First-principles data

Calculations on HfCu2 (P6/mmm) (+2.25% biaxial strain in the (0001) plane) with r²SCAN (remark: doubtful) yield a frequency of the lowest Γ-point optical mode (negative values denote imaginary frequencies) of 116.3 cm-1.

With PBEsol, we obtain for Mg3Zn3S2Se2Te2 (P1) a volume per atom of 24.9 Å³ per atom.

With PBEsol, we obtain for Ba2Zn2SnAs (P-6m2, No. 187) a volume per atom of 28.3 Å³ per atom.

Calculations on BaSrAu4Ag2Zn4 (C2/m) with HISS yield a density of states within about 0.4 eV of the Fermi energy of 0.302 states/eV per atom.

With DD-r²SCANH+SOC, we obtain for BeMg3SeTeS2 (Cm, No. 8) (-0.8% uniaxial strain along [010]) a calculated minimum direct energy gap of 4.080 eV.

Calculations on Hg3Ga3Sb2AsTe3 (Cm, No. 8) with MACE-MPA-0 (machine-learned potential) yield a formation enthalpy of -0.17 eV atom⁻¹.

Calculations on Hf3SnO8 (C2/m, No. 12) with PBEsol (remark: without LO-TO splitting) yield a highest Γ-point phonon frequency of 772 cm-1.

With r²SCAN, we obtain for ordered K0.5Na0.5GeH3 (Pm, No. 6) a CBM effective mass of 0.39 mₑ.

With r²SCAN, we obtain for InS (Pnnm, No. 58) (-4.5% biaxial strain in the (010) plane, other dimensions held) a nearest-neighbor distance averaged over all atoms of 2.516 angstrom, a shortest S nearest-neighbour distance of 2.516 angstrom and a distance from sulfur to the furthest atom in its first coordination sphere of 2.544 angstrom.

With GAM, we obtain for LiRh2Sn (Fm-3m, No. 225) a frequency of the lowest Γ-point optical mode (negative values denote imaginary frequencies) of 186.9 cm-1.

Calculations on Ni2SnSb (P-6m2, No. 187) (+2.4% biaxial strain in the (0001) plane) with MACE-MPA-0 (machine-learned potential) yield a strain energy per atom of 12.31 meV atom⁻¹ and a mean in-plane stress σ_∥ (positive = tensile) of 4.507 GPa.

With HSE12s, we obtain for NbMoSi4C6 (P3m1) a density of states within about 0.4 eV of the Fermi energy of 0.211 states/eV per atom, a spin polarization ratio near the Fermi energy of 1.89 % and a highest spin magnetic moment among all atomic sites of 0.298 μB.

Calculations on MgAg2GeSe4 (I-4, No. 82) (+1.6% uniaxial strain along [100], other dimensions held) with HSE06 (remark: without LO-TO splitting) yield a highest Γ-point phonon frequency of 273 cm-1.

Calculations on Rb3RhH6 (Fm-3m, No. 225) (-2.4% uniaxial strain along [110]) with r²SCAN yield a volume per atom of 16.3 Å³ per atom.

With PET-OMAD-S (machine-learned potential), we obtain for LaZrSi3 (P6_3/mmc, No. 194) an isotropic shear modulus μ (Hill approximation) of 53.22 GPa, a Young's modulus (Voigt–Reuss–Hill average) of 135.4 GPa, a c11 of 191.3 GPa, a c12 of 80.59 GPa, a c13 of 50.14 GPa and a c33 of 156.7 GPa.

With r²SCAN, we obtain for SrCuAgSnSSe3 (P1) (remark: without LO-TO splitting) a highest Γ-point phonon frequency of 338 cm-1.